First-principles data

CuAsBrCl6 [P1] by r2SCAN+rVV10 => density-of-states mass md* for holes 5.0 m₀, valence-band effective DOS at room temperature 2.8e+20 per cm³, ΔE to next VB (same spin) 0.18 eV
SrSb2F12 [P-1] by r2SCAN+rVV10 => density-of-states mass md* for holes 19 m₀, valence-band effective DOS at room temperature 2.1e+21 per cm³, ΔE(VB1–VB2) 0.00 eV
CdPdCl4 [P21/c] by r2SCAN+rVV10 => density-of-states mass md* for holes 5.1 m₀, valence-band effective DOS at room temperature 2.9e+20 per cm³, ΔE(VB1–VB2) 0.00 eV
NaZn2(SO3)2(OH)·H2O [P-1] by r2SCAN+rVV10 => density-of-states mass md* for holes 6.1 m₀, valence-band effective DOS at room temperature 3.8e+20 per cm³, ΔE(VB1–VB2) 0.16 eV
Pb4La2O7 [P-1] by r2SCAN+rVV10 => density-of-states mass md* for holes 2.8 m₀, valence-band effective DOS at room temperature 1.2e+20 per cm³, ΔE(VB1–VB2) 0.08 eV
TlNbOI4 [C2] by r2SCAN+rVV10 => density-of-states mass md* for holes 0.95 m₀, valence-band effective DOS at room temperature 2.3e+19 per cm³, ΔE(VB1–VB2) 0.19 eV
HgV2O2F8 [P-1] by r2SCAN+rVV10 => density-of-states mass md* for holes 7.2 m₀, valence-band effective DOS at room temperature 4.9e+20 per cm³, ΔE(VB1–VB2) 0.01 eV
C14H11KO4 [C2/c] by r2SCAN+rVV10 => density-of-states mass md* for holes 6.6 m₀, valence-band effective DOS at room temperature 4.3e+20 per cm³, ΔE(VB1–VB2) 0.00 eV
K2CaSn2S4 [C2/m] by r2SCAN+rVV10 => density-of-states mass md* for holes 1.7 m₀, valence-band effective DOS at room temperature 5.8e+19 per cm³, ΔE(VB1–VB2) 1.21 eV
C8H5KO4 [Pca2_1] by r2SCAN+rVV10 => density-of-states mass md* for holes 8.8 m₀, valence-band effective DOS at room temperature 6.6e+20 per cm³, ΔE(VB1–VB2) 0.00 eV
LiZnCl3 [Cmc21] by r2SCAN+rVV10 => density-of-states mass md* for holes 2.5 m₀, valence-band effective DOS at room temperature 1e+20 per cm³, ΔE(VB1–VB2) 0.06 eV
Mn2VCl6 [C2/m] by r2SCAN+U+rVV10 => density-of-states mass md* for holes 7.3 m₀, valence-band effective DOS at room temperature 4.9e+20 per cm³, ΔE to next VB (same spin) 0.11 eV
C6H12Cl4Hg2N4 [Fddd] by r2SCAN+rVV10 => density-of-states mass md* for holes 10 m₀, valence-band effective DOS at room temperature 8.1e+20 per cm³, ΔE(VB1–VB2) 0.00 eV
C22H24O16Sm2 [P-1] by r2SCAN+rVV10 => density-of-states mass md* for holes 9.2 m₀, valence-band effective DOS at room temperature 7e+20 per cm³, ΔE(VB1–VB2) 0.01 eV
BaSn2O3 [C2/m] by r2SCAN+rVV10 => density-of-states mass md* for holes 1.4 m₀, valence-band effective DOS at room temperature 4e+19 per cm³, ΔE(VB1–VB2) 2.33 eV
CaH2At2 [C2/m] by r2SCAN+rVV10 => density-of-states mass md* for holes 3.5 m₀, valence-band effective DOS at room temperature 1.7e+20 per cm³, ΔE(VB1–VB2) 0.00 eV
AgHgI2 [P-1] by r2SCAN+rVV10 => density-of-states mass md* for holes 2.0 m₀, valence-band effective DOS at room temperature 7e+19 per cm³, ΔE(VB1–VB2) 0.14 eV
C10H18N2O7Zn [P-1] by r2SCAN+rVV10 => density-of-states mass md* for holes 8.9 m₀, valence-band effective DOS at room temperature 6.6e+20 per cm³, ΔE(VB1–VB2) 0.00 eV
LiScCl4 [P2/m] by r2SCAN+rVV10 => density-of-states mass md* for holes 4.2 m₀, valence-band effective DOS at room temperature 2.2e+20 per cm³, ΔE(VB1–VB2) 0.00 eV
NbTeS4 [P-1] by r2SCAN+rVV10 => density-of-states mass md* for holes 3.6 m₀, valence-band effective DOS at room temperature 1.7e+20 per cm³, ΔE(VB1–VB2) 0.23 eV
Bi3AsS3 [P2_1/m] by r2SCAN+rVV10 => density-of-states mass md* for holes 0.47 m₀, valence-band effective DOS at room temperature 8e+18 per cm³, ΔE(VB1–VB2) 0.15 eV
C8H6Cu2I2N2 [P2_1/c] by r2SCAN+rVV10 => density-of-states mass md* for holes 6.7 m₀, valence-band effective DOS at room temperature 4.4e+20 per cm³, ΔE(VB1–VB2) 0.00 eV